Simulation summary

RbKH2Cl4 (I422) / PBEsol / lowest optical phonon at the zone centre (negative if imaginary): 49.49 cm⁻¹ / mean electronic relative permittivity: 2.570 / long-wavelength refractive index (mean over directions): 1.603 / birefringence (extraordinary less ordinary index): -0.131
LuScZnIn (I4/mmm), +1.5% biaxial strain in the (110) plane / r2SCAN / lowest optical phonon at the zone centre (negative if imaginary): 66.81 cm⁻¹
intermetallic Sc4RuCo (I422, tetragonal) / HSE03 / lowest optical phonon at the zone centre (negative if imaginary): 96.39 cm⁻¹
Zn4Mg2S5Se (P3m1, trigonal) / r2SCAN / lowest optical phonon at the zone centre (negative if imaginary): 37.55 cm⁻¹ / mean electronic relative permittivity: 4.963 / long-wavelength refractive index (mean over directions): 2.228 / birefringence (extraordinary less ordinary index): -0.032